Computed values

| Crystal | Symmetry | System | Theory | Remark | Result | measured |
|---|---|---|---|---|---|---|
| Zn4Sr2GeSi3 | P-4m2 | In_Si defect (4-fold site), 1 in 12 | r²SCAN | - | a 4.316 Å; unit cell dimension c 10.55 Å; average distance from the dopant site to its 4 nearest neighbors 2.709 Å; atomic volume change ΔΩ/Ω_0 1.356 % | - |
| Al3Ga3PAs5 | Pmm2 | Si_Ga defect (next to 3 As and 1 P), 1 in 6 | r²SCAN | - | a 4.053 Å; unit-cell edge length b 11.93 Å; unit cell dimension c 5.545 Å; average distance from the dopant site to its 4 nearest neighbors 2.374 Å; atomic volume change ΔΩ/Ω_0 -0.133 % | - |
| copper germanide Cu3Ge | P6_3/mmc | Li_Cu defect, 1 in 18 | r²SCAN | - | a 5.241 Å; unit cell dimension c 4.172 Å; average distance from the dopant site to its 12 nearest neighbors 2.601 Å; atomic volume change ΔΩ/Ω_0 0.130 % | - |
| barium gold zinc germanide Ba2Au4ZnGe3 | P-4m2 | Sb_Ge defect (4-fold site), 16.7% Sb | r²SCAN | - | a 4.657 Å; unit cell dimension c 10.66 Å; average distance from the dopant site to its 4 nearest neighbors 2.801 Å; atomic volume change ΔΩ/Ω_0 1.985 % | - |
| magnesium indium aluminum telluride MgInAlTe4 | I-4 | Cd_In defect, 1 in 5 | r²SCAN | - | a 6.212 Å; unit cell dimension c 12.36 Å; average distance from the dopant site to its 4 nearest neighbors 2.838 Å; atomic volume change ΔΩ/Ω_0 -0.673 % | - |
| chromium gallium selenide CrGaSe3 | Cc | Ti_Cr defect, 1 in 6 | r2SCAN+rVV10 | - | a 3.764 Å; unit-cell edge length b 19.38 Å; unit cell dimension c 6.183 Å; average distance from the dopant site to its 6 nearest neighbors 2.621 Å; atomic volume change ΔΩ/Ω_0 0.876 % | - |
| palladium silicide Pd5Si | Cmcm | Sb_Si defect, 1 in 6 | r²SCAN | - | a 2.925 Å; unit-cell edge length b 15.84 Å; unit cell dimension c 7.705 Å; average distance from the dopant site to its 8 nearest neighbors 2.620 Å; atomic volume change ΔΩ/Ω_0 1.903 % | - |
| intermetallic La2Pt2Au | P4/mbm | - | r²SCAN | - | a 7.830 Å; unit cell dimension c 3.904 Å; crystallographic density D_x 12.00 g/cm³; average nearest-neighbor distance 2.930 Å; minimum atomic pair distance r_min 2.867 Å | - |
| SiSe2 | C2/m | Sn_Se defect, 1 in 24 | HSE06+D3 | - | a 5.567 Å; unit-cell edge length b 11.05 Å; unit cell dimension c 5.881 Å; average distance from the dopant site to its 2 nearest neighbors 2.678 Å; atomic volume change ΔΩ/Ω_0 -0.001 % | - |
| calcium gallium phosphide Ca3Ga2P4 | C2/c | Pb_Ga defect, 12.5% Pb | r²SCAN | - | a 12.64 Å; unit-cell edge length b 9.915 Å; unit cell dimension c 6.582 Å; average distance from the dopant site to its 4 nearest neighbors 2.679 Å; atomic volume change ΔΩ/Ω_0 2.833 % | - |
| intermetallic Nb6MoMn | Cmmm | - | r²SCAN | - | a 6.397 Å; unit-cell edge length b 13.06 Å; unit cell dimension c 3.203 Å; crystallographic density D_x 8.791 g/cm³; average nearest-neighbor distance 2.751 Å; average distance d_avg from Nb to the 14 nearest atoms 2.986 Å | - |
| hafnium zirconium sulfide Hf3ZrS8 | - | nanosheet | HSE06 | - | a 7.278 Å; thickness between the outermost atoms 2.867 Å | - |
| CuMn2As2O8 | P-1 | - | r²SCAN | - | a 5.093 Å; unit-cell edge length b 5.446 Å; unit cell dimension c 6.803 Å; crystallographic density D_x 4.559 g/cm³; average nearest-neighbor distance 1.763 Å; minimum atomic pair distance r_min 1.667 Å | - |
| sodium strontium ruthenium oxide NaSr3RuO6 | R-3c | Rh_Ru defect, 1 in 4 | r²SCAN | not the ground state; doubtful | a 9.626 Å; unit cell dimension c 11.50 Å; average distance from the dopant site to its 6 nearest neighbors 1.982 Å; atomic volume change ΔΩ/Ω_0 -0.190 % | - |
| Ruddlesden–Popper Sr3Ti2O7 | I4/mmm | Hf substituting for Sr (9-fold site), 8.33% Hf | r²SCAN | - | a 3.900 Å; unit cell dimension c 20.29 Å; average distance from the dopant site to its 9 nearest neighbors 2.507 Å; atomic volume change ΔΩ/Ω_0 -0.379 % | - |
| tungsten molybdenum oxide W4MoO12 | I4/mmm | - | r²SCAN | - | a 7.572 Å; unit cell dimension c 7.250 Å | - |
| Rb2TeN2 | C2/c | O_N defect, 1 in 12 | PBEsol | - | a 10.46 Å; unit-cell edge length b 5.982 Å; unit cell dimension c 10.50 Å; mean separation between the doped site and its nearest neighbour (NN) 1.214 Å; atomic volume change ΔΩ/Ω_0 0.653 % | - |
| ZrHf3S7Se | P3m1 | Sn_Hf defect (site 2 of 3), 1 in 12 | r2SCAN+D3(BJ) | - | a 3.661 Å; unit cell dimension c 23.69 Å; average distance from the dopant site to its 6 nearest neighbors 2.632 Å; atomic volume change ΔΩ/Ω_0 0.517 % | - |
| Y2TeSe | P4mm | Cl_Te defect, 1 in 8 | r²SCAN | - | a 4.124 Å; unit cell dimension c 6.260 Å; average distance from the dopant site to its 6 nearest neighbors 3.028 Å; atomic volume change ΔΩ/Ω_0 -0.871 % | - |
| calcium yttrium oxide Ca2YO3 | C2/m | - | r²SCAN | - | a 5.844 Å; unit-cell edge length b 3.372 Å; unit cell dimension c 8.358 Å; crystallographic density D_x 4.377 g/cm³; average nearest-neighbor distance 2.386 Å; average distance d_avg from Ca to the 6 nearest atoms 2.397 Å | - |
| 15R-ZnS | R3m | - | r²SCAN | - | a 3.807 Å; unit cell dimension c 46.81 Å | a = 3.82, c = 46.8 Å (15R, hexagonal axes) |
| Co2AgCu3 | P3m1 | Ni substituting for Cu (next to 3 Ag and 9 Cu), 16.7% Ni | r²SCAN | - | a 2.587 Å; unit cell dimension c 12.64 Å; average distance from the dopant site to its 12 nearest neighbors 2.597 Å; atomic volume change ΔΩ/Ω_0 -0.754 % | - |
| W3NbS6Te2 | P3m1 | I_S defect (site 2 of 6), 1 in 18 | r2SCAN+D3(BJ) | - | a 3.304 Å; unit cell dimension c 25.51 Å; average distance from the dopant site to its 3 nearest neighbors 2.775 Å; atomic volume change ΔΩ/Ω_0 1.076 % | - |
| L12 Co3Ta | Pm-3m | In_Co defect, 1 in 24 | PBEsol | - | a 3.621 Å; average distance from the dopant site to its 12 nearest neighbors 2.645 Å; atomic volume change ΔΩ/Ω_0 2.634 % | - |